DFT results

TiSnPt2Se8 [C2/m], neutral Sn interstitial, 24-atom cell by rev-vdW-DF2 -> N(E) within ~0.4 eV of EF 0.294 states/eV per atom
monoclinic Sn₆Si₅C [Cm], P_Si defect (site 5 of 5), 1/15 substitution by N12 -> N(E) within ~0.4 eV of EF 0.177 states/eV per atom
tetragonal YGa₆ [P4/nbm], (1 0 1) facet, 9.2-Å-thick slab by HISS (remark: doubtful: it includes the strain energy of another functional's geometry) -> surface energy γ 1.06 J/m²
ScPd5S [P4/mmm], neutral Sc-on-Pd antisite (12-fold site), 28-atom cell, from the pure elements by HSE06 hybrid DFT (remark: doubtful: it includes the strain energy of another functional's geometry) -> defect formation energy 0.43 eV
rhombohedral Ba₂CaBiO₆ [R3̄], (112̄0) facet, 12.3-Å-thick slab by r²SCAN+D3(BJ) -> surface energy γ 1.10 J/m²
monoclinic NiAgCu₂Al₆ [Cm], Ag_Al⁰ defect (site 3 of 6), 30-atom host supercell by DFT (PBEsol) -> N(E) within ~0.4 eV of EF 0.226 states/eV per atom
Pb3CdS2Se2 [R-3m], (10-10) surface, 3.6 Å film by HSE06 hybrid DFT -> surface energy γ 0.35 J/m²
tetragonal MgAg₂SiS₄ [I4̄2m], Mg_Si⁰ defect, 32-atom host supercell by PBEsol+D3(BJ) (remark: doubtful: the moment doesn't fit the electron count, so bands are partly filled on this k-mesh) -> net spin magnetic moment per cell 1.034 μ_B, maximum spin magnetic moment on a single atom 0.058 μ_B
cubic Pt₄SeS₃ [Pm3̄m] by GFN1-xTB (tight binding) -> N(E) within ~0.4 eV of EF 0.645 states/eV per atom, largest normal-mode wavenumber at the simulation cell's Brillouin-zone center 251.9 cm-1
tetragonal W₂Rh₃Zn [P4/mmm] by r2SCAN meta-GGA -> N(E) within ~0.2 eV of EF 0.515 states/eV per atom
Te₂Se, Se_Te⁰ defect (3-fold site) in a sheet, 48-atom host supercell, Se-rich regime by DFT-LDA (remark: doubtful: it includes the strain energy of another functional's geometry) -> defect formation energy 0.09 eV
monoclinic La₂Ir₂Au [P2/m] by DFT (PBEsol) -> volume per atom 22.8 Å³ per atom
monoclinic Sn₆AsTe₃S₂ [C2/m], Bi_Sn defect (site 1 of 2), 1/18 substitution by TM -> N(E) within ~0.4 eV of EF 0.268 states/eV per atom
rhombohedral Ca₃Ag₇Zn₂ [R3̄m] by SOGGA -> N(E) within ~0.4 eV of EF 0.471 states/eV per atom
tetragonal YCuAs₂ [I4/mmm], (1 0 0) facet, 9.6-Å-thick slab by HISS (remark: doubtful: it includes the strain energy of another functional's geometry) -> surface energy γ 1.35 J/m²
tetragonal Ti₄FeRh [P4/mmm], (1 0 1) facet, 11.4-Å-thick slab by HSE06 hybrid DFT -> WF 3.28 eV
orthorhombic CrMn₂InN [Cmmm] by DFT (PBEsol) -> N(E) within ~0.4 eV of EF 0.853 states/eV per atom, maximum spin magnetic moment on a single atom 1.874 μ_B
tetragonal CuGa₃As₂Te₂ [P4̄m2], S_As defect, 1/8 substitution by AM05 (remark: doubtful: it includes the strain energy of another functional's geometry) -> substitution energy 0.32 eV
InGaO2 [R-3m], (11-20) surface, 4.5 Å film by HSE06 hybrid DFT -> ionization potential (IP) 4.38 eV
orthorhombic TlIn₃Cu₂Cl₄Br₄ [Amm2] by DFT (PBEsol) -> ρ_calc 5.397 g/cm^3, average nearest-neighbour interatomic distance 2.645 Å, cell length a 6.626 Å, b-axis length 6.623 Å, cell parameter along the c axis 15.95 Å, mean interatomic distance between thallium and its 9 nearest neighbouring atoms 3.276 Å
tetragonal Ir₂Pt [I4/mmm], Ga_Pt defect, 1/9 substitution by r2SCAN meta-GGA -> cell length a 2.736 Å, cell parameter along the c axis 11.67 Å, doped-site bond distance d_avg, averaged over the 12 nearest neighbours 2.740 Å, relative change in mean atomic volume -0.286 %
trigonal Cd₆S₂Se₃Te [P31m] by MACE-MPA-0 (machine-learned potential) -> C44 12.16 GPa, Hill-averaged Poisson ratio 0.348, polycrystalline longitudinal sound velocity 3.430 km s⁻¹, transverse acoustic velocity vT in polycrystalline form 1.654 km s⁻¹, θD^el 178.6 K
monoclinic Pb₄SSeTe₂ [C2/m] by r2SCAN meta-GGA -> cell length a 14.77 Å, b-axis length 4.459 Å, cell parameter along the c axis 7.722 Å, ρ_calc 7.927 g/cm^3, average nearest-neighbour interatomic distance 3.093 Å, conventional unit-cell parameter β 100.0 degrees
tetragonal Ca₄InSb [P4/mmm], (1 0 1) facet, 17.2-Å-thick slab by r²SCAN+SOC -> EA 2.31 eV
orthorhombic Mg₅AgZn₂ [Fmmm], Cu_Zn defect, 1/8 substitution by AM05 (remark: doubtful: it includes the strain energy of another functional's geometry) -> substitution energy -0.02 eV
tetragonal Mg₃Y₂ [P4/mmm], V_Mg⁰ defect (site 3 of 4), 40-atom host supercell by DFT (PBEsol) -> N(E) within ~0.4 eV of EF 0.890 states/eV per atom
monoclinic FeAuSb₄ [P2₁/c], (0 1 0) facet, 9.6-Å-thick slab by r2SCAN meta-GGA -> WF 4.48 eV
monoclinic Sr₃Au₂SnPb₃ [Cm] by r2SCAN meta-GGA -> N(E) within ~0.4 eV of EF 0.375 states/eV per atom, Voigt–Reuss–Hill shear modulus 18.06 GPa, Young's modulus (Voigt–Reuss–Hill average) 47.23 GPa, largest normal-mode wavenumber at the simulation cell's Brillouin-zone center 148.1 cm-1, mixing energy relative to Sr₃Au₂Sn₄ and Sr₃Au₂Pb₄ in the C2/m structure 5.760 meV/atom, Hill-averaged Poisson ratio 0.307
rhombohedral Pt₃NiSe₈ [R3̄m], P_Se defect (next to 3 Pt), 1/32 substitution by OFR2 -> N(E) within ~0.4 eV of EF 0.263 states/eV per atom
monoclinic Pd₅Se [C2/m], (0 1 0) facet, 4.3-Å-thick slab by r²SCAN+D3(BJ) -> N(E) within ~0.2 eV of EF 0.849 states/eV per atom
monoclinic SrSb₂ [P2₁/m], (1 1 0) facet, 12.7-Å-thick slab by r2SCAN meta-GGA -> average nearest-neighbour interatomic distance 3.004 Å, slab thickness d between the centres of the outermost atoms 11.72 Å, shortest nearest-neighbor distance 2.806 Å
hexagonal NbIrZn [P6̄2m], Ga_Zn defect, 1/9 substitution by HSE06 hybrid DFT -> N(E) within ~0.4 eV of EF 0.517 states/eV per atom